DFT results

C in Fd-3m, interstitial Au by r²SCAN with HSE06 band edges (remark: a lower state may be missing; a further charge may be stable; the guest may have taken a host atom's site) → highest stable charge q 2 e, q_min (lowest stable charge state) -1 e
orthorhombic ordered Hf0.5Zr0.5O2 in Cmmm, La substitutional on Zr by HSE06 (remark: a lower state may be missing; a further charge may be stable; not checked against measurements) → highest stable charge q 1 e, q_min (lowest stable charge state) -1 e
α-quartz SiO2 in P3221, Se on O's site by DD-RSH-CAM (remark: the carriers may be the host's own; a charge may not be stable) → highest stable charge q 2 e
monoclinic Al7BN8 in Cm, Mo substitutional on B, an ordered alloy by r²SCAN with HSE06 band edges (remark: a further charge may be stable) → highest stable charge q 3 e, q_min (lowest stable charge state) -1 e
Cu2O in Pn-3m, Sr on Cu's site by HSE06 (remark: a further charge may be stable; this method missed its lab check) → highest stable charge q 1 e, q_min (lowest stable charge state) 0.00 e
alpha-GeTe in R3m, Sb substitutional on Te by DD-RSH-CAM (remark: this method missed its lab check) → highest stable charge q 0.00 e, q_min (lowest stable charge state) -1 e
cubic Dy2O3 in Ia-3, W interstitial by HSE06 (remark: a lower state may be missing; a further charge may be stable; this method missed its lab check) → highest stable charge q 6 e, q_min (lowest stable charge state) 0.00 e
4H-SiC in P63mc, Be on Si's site, on the 2b site with 4 C neighbours at a mean 1.89 Å by HSE06 (remark: a lower state may be missing) → highest stable charge q 0.00 e, q_min (lowest stable charge state) -2 e
orthorhombic N5Ta3 in Cmcm, F substitutional on N, on the 8f site with 3 Ta neighbours at a mean 2.01 Å by HSE06 (remark: a further charge may be stable) → highest stable charge q 2 e, q_min (lowest stable charge state) 0.00 e
zeta-Nb2O5, Al interstitial by r²SCAN with HSE06 band edges (remark: a lower state may be missing; a further charge may be stable) → highest stable charge q 3 e, q_min (lowest stable charge state) 1 e
romarchite (OSn), Co interstitial by DD-RSH-CAM (remark: a lower state may be missing; a charge may not be stable; a further charge may be stable; this method missed its lab check) → highest stable charge q 2 e
monoclinic As2Se3 in P2_1/c, C substitutional on As, on the 4e site with 3 Se neighbours at a mean 2.42 Å by r²SCAN+rVV10 with HSE06 band edges (remark: this method missed its lab check) → highest stable charge q 1 e, q_min (lowest stable charge state) -1 e
orthorhombic CN4Si2 in Aea2, H interstitial by HSE06 (remark: a lower state may be missing) → highest stable charge q 1 e, q_min (lowest stable charge state) -1 e
α-As2Te3 in C2/m, H on Te's site, on the 4i site with 3 As neighbours at a mean 2.80 Å by HSE06 (remark: a lower state may be missing; a charge may not be stable; a further charge may be stable; this method missed its lab check) → highest stable charge q 1 e, q_min (lowest stable charge state) -1 e
wurtzite ZnO in P63mc, Pd on Zn's site by DD-RSH-CAM (remark: a further charge may be stable) → highest stable charge q 1 e, q_min (lowest stable charge state) -1 e
rhombohedral GaInO4Zn in R3m, Ag substitutional on Zn by DD-RSH-CAM (remark: a further charge may be stable; this method missed its lab check) → highest stable charge q 1 e, q_min (lowest stable charge state) -1 e
tetragonal perovskite BaO3Ti, Ge substitutional on Ba by HSE06 (remark: the perfect host is probably unstable at 0 K; a further charge may be stable) → highest stable charge q 2 e, q_min (lowest stable charge state) 0.00 e
α-quartz GeO2, Cl substitutional on O by HSE06 (remark: a further charge may be stable; this method missed its lab check) → highest stable charge q 1 e, q_min (lowest stable charge state) -1 e
normal spinel Al2MgO4, Cr interstitial by HSE06 (remark: a lower state may be missing; a charge may not be stable; the carriers may be the host's own; this method missed its lab check) → highest stable charge q 4 e
diamond-cubic Ge, Au interstitial by r²SCAN with HSE06 band edges (remark: a lower state may be missing; this method missed its lab check) → highest stable charge q 1 e
rock-salt MgO, As substitutional on Mg by HSE06 → highest stable charge q 3 e, q_min (lowest stable charge state) -3 e
alpha-TeO2 in P41212, F on O's site by DD-RSH-CAM (remark: this method missed its lab check) → highest stable charge q 1 e, q_min (lowest stable charge state) -1 e
ScAl7N8 in Cm, Ti on Sc's site, an ordered alloy by HSE06 (remark: this method missed its lab check) → highest stable charge q 1 e, q_min (lowest stable charge state) -1 e
zinc-blende GaP in F-43m, Si interstitial by r²SCAN with HSE06 band edges (remark: a lower state may be missing; a further charge may be stable) → highest stable charge q 2 e
triclinic ordered GeSe0.75S0.25 in P-1, F substitutional on Se, an ordered alloy, on the 2i site with 3 Ge neighbours at a mean 2.57 Å by HSE06 (remark: this method missed its lab check) → highest stable charge q 1 e, q_min (lowest stable charge state) -1 e
rutile O2Sn, As interstitial by DD-RSH-CAM (remark: a lower state may be missing; this method missed its lab check) → highest stable charge q 5 e, q_min (lowest stable charge state) 0.00 e
monoclinic ordered In0.125Al0.875N in Cm, Be substitutional on In, an ordered alloy by HSE06 (remark: a further charge may be stable; not checked against measurements) → highest stable charge q 0.00 e, q_min (lowest stable charge state) -1 e
2H-Se2W, H interstitial by DD-RSH-CAM (remark: not checked against measurements) → highest stable charge q 1 e, q_min (lowest stable charge state) 0.00 e
ferroelectric LiNbO3 in R3c, F on O's site by HSE06 (remark: a further charge may be stable; this method missed its lab check) → highest stable charge q 1 e, q_min (lowest stable charge state) 0.00 e
tetragonal HfO4Si in I4_1/amd, H interstitial by HSE06 (remark: a lower state may be missing) → highest stable charge q 1 e, q_min (lowest stable charge state) -1 e
zinc-blende InSb, O substitutional on Sb by HSE06 (remark: a further charge may be stable; this method missed its lab check) → highest stable charge q 1 e, q_min (lowest stable charge state) 0.00 e
monoclinic ordered Ga0.125Al0.875N in Cm, Sb substitutional on Ga, an ordered alloy by HSE06 (remark: a further charge may be stable) → highest stable charge q 2 e, q_min (lowest stable charge state) -2 e